Computed values

[GGA-PBE] Zr4PtZn in C2/m, (100) surface, 21.4 Å film: work function = 3.12 eV
[GGA-PBEsol] Co6Pd in C2/m, (100) surface, d_slab = 7.8 Å: work function = 4.50 eV
[GGA-PBE] TiNb2CN2 in I4mm, (110) surface, 8.8 Å film: work function = 3.21 eV
[LDA] InGaSb2 in Cm, (010) surface, d_slab = 5.7 Å: work function = 4.49 eV